First-principles data

ordered Sn<sub>0.5</sub>Ge<sub>0.25</sub>Si<sub>0.25</sub> (space group R3m); PET-MAD-S 1.6 (machine-learned potential); min. optical phonon freq. at Γ (imag. as negative) 33.48 cm-1
Ca<sub>2</sub>FeNi<sub>3</sub>P<sub>4</sub> (space group P-4m2); PET-OMat-S (machine-learned potential) (remark: not the ground state); min. optical phonon freq. at Γ (imag. as negative) 109.4 cm-1